Calculated properties

The reaction Ru(EtCp)2 → C14H17Ru* + H* (by C-H scission, on the surface's metal atoms; Ru(EtCp)2 = bis(ethylcyclopentadienyl)ruthenium) at a full inhibitor layer of diethyl disulfide (bound by Et2S2 → 2 C2H5S*; 2.8 per nm²), less one molecule per cell, on bare (100) face of TiN (surface cell area 1.78 nm²) was studied in r2SCAN+rVV10, where its Bader charge of the reacting C atom at the transition state equals -0.32 e and its Bader charge of the reacting H atom at the transition state equals -0.22 e.
The reaction Ru(EtCp)2 → C14H17Ru* + H* (by C-H scission; Ru(EtCp)2 = bis(ethylcyclopentadienyl)ruthenium) at a full inhibitor layer of phenol (bound by phenol → C6H5O* + ½ H2; 2.5 per nm²) on bare Ru(0001) surface (surface cell area 1.57 nm²) was studied in r2SCAN+rVV10 (remark: the inhibitors move aside, over an unknown barrier), where its Bader charge of the reacting C atom at the transition state equals -0.20 e and its Bader charge of the reacting H atom at the transition state equals -0.05 e.
Within r2SCAN+rVV10, the reaction Y(MeCp)3 → C18H20Y* + H* (by C-H scission; Y(MeCp)3 = tris(methylcyclopentadienyl)yttrium) at a full inhibitor layer of aniline (bound by aniline → C6H6N* + ½ H2; 2.7 per nm²) on bare W(110) surface (surface cell area 1.48 nm²) (remark: the inhibitors move aside, over an unknown barrier) is found to have a Bader charge of the reacting C atom at the transition state of -0.18 e and a Bader charge of the reacting H atom at the transition state of -0.25 e.
The reaction HfCp(NMe2)3 → C11H22HfN3* + H* (by C-H scission; HfCp(NMe2)3 = (cyclopentadienyl)tris(dimethylamido)hafnium) on bare Pt(111) (1.07 nm² cell) was studied in r2SCAN+rVV10 (remark: its electronic state is in doubt), where its Bader charge of the reacting C atom at the transition state equals 0.28 e and its Bader charge of the reacting H atom at the transition state equals 0.07 e.